{"compound": "low-cristobalite SiO2(101) (single-silanol coverage: 4.9 nm⁻²)", "system": "band of the antisymmetric Ti-Cl stretch of Cl bonded to Ti (mixed with the bend of OH bonded to Hf and Ti; Hf-O stretch of OH bonded to Hf and Ti; the higher in wavenumber of 2 such; one mode per cell) at the reacting site after the step Hf-O-H* + TiCl4 → Hf-O-TiCl3* + HCl (earlier: HfCl4 binds at O-H and loses Cl as HCl, then H2O replaces the grafted group's Cl with OH, releasing HCl (three times)), 1.6 nm² cell", "method": "GGA-PBEsol", "remark": "not checked against measurements; the product may have lower forms", "infrared intensity (per cell, field normal to the surface) [km/mol]": 110}